Simulation summary

| Crystal | Space group | Case | Functional | Remark | Substitutional energy [eV] |
|---|---|---|---|---|---|
| ZnNi₂PdSc₄ | R-3m, no. 166 | Ti_Sc (next to 4 Ni, 1 Pd and 3 Zn), 1 in 16 | r2SCAN+rVV10 | doubtful: it includes the strain energy of another functional's geometry | 0.42 |